Computed values

formula & case & theory & remark & result \\
\hline
amorphous SiO2 with 4.1 OH per nm² & reaction O-H* + HfCl4 → O-HfCl3* + HCl at a full inhibitor layer of (dimethylamino)trimethylsilane (bound by SiMe3(NMe2) + H* → SiC3H9* + C2H7N; 2.8 per nm²), less one molecule per cell,, 1.45 nm² cell & optB88-vdW//r²SCAN+rVV10 & not checked against measurements; one patch of a glass that a learned potential made; the slab has a lower form & transition-state energy relative to the separated reactants -0.33 eV; ΔE‡ (from the adsorbed state) 0.62 eV; increase in TS energy caused by the inhibitor, relative to the uninhibited surface, each at its best site 0.36 eV; final-state energy with products adsorbed, relative to reactants at infinite separation -0.64 eV; reaction energy from the separated reactants to the separated products -0.18 eV \\
a-HfO2 (6.7 OH/nm²) & reaction SiPh(OMe)3 → SiPh(OMe)2* + OMe* (SiPh(OMe)3 = trimethoxy(phenyl)silane), 1.19 nm² supercell & optB88-vdW//r²SCAN+rVV10 & r2SCAN+rVV10 missed its lab check on barriers; a lower path may exist; a proton moves first, over the path's highest saddle; one patch of a glass that a learned potential made; other bonds change too & transition-state energy (relative to the separated reactants, after a proton's move) -1.61 eV \\
bare Ru(0001) & reaction Ru(C6H6)(chd) → Ru(chd)* + C6H6* (Ru(C6H6)(chd) = (benzene)(1,3-cyclohexadiene)ruthenium) at a full inhibitor layer of aniline (bound by aniline → C6H6N* + ½ H2; 1.9 per nm²), 1.57 nm² cell & r²SCAN+rVV10 & not checked against measurements; from a constrained structure, not a true saddle; the inhibitors move aside, over an unknown barrier; the top may be a constrained point on the way into the layer & transition-state energy relative to the separated reactants 0.31 eV; increase in TS energy caused by the inhibitor, relative to the uninhibited surface, each at its best site 3.41 eV \\
bare W(110) surface & reaction [C4H11OSi]* + Hf(NMe2)4 → NMe2* + [C4H11OSi]Hf(NMe2)3* (Hf(NMe2)4 = tetrakis(dimethylamido)hafnium) at a full inhibitor layer of methoxytrimethylsilane (bound by SiMe3(OMe) → SiC4H11O* + ½ H2; 2.7 per nm²), 1.48 nm² supercell & optB88-vdW//r²SCAN+rVV10 & not checked against measurements; an unconfirmed saddle & transition-state energy relative to the separated reactants 1.26 eV; ΔE‡ (from the adsorbed state) 2.06 eV \\